Pd at the Σ13 symmetric tilt grain boundary of fcc Cu with boundary plane (431) and tilt axis [$\bar{1}$11] (substituting for Cu 2.4 Å from the boundary plane, one solute atom per 0.98 nm²) was studied in r²SCAN (remark: this method missed its lab check), where its energy of the segregated solute minus that of the solute on a substitutional site in bulk Cu equals -0.07 eV.